Simulation summary

Hf₂B₃C [Imm2] by MACE-MPA-0 (machine-learned potential) (remark: doubtful: the cell and its end members may not have kept one structure) → enthalpy of mixing ΔH_mix from the P6/mmm end members HfB₂ and HfC₂ -31.36 meV/atom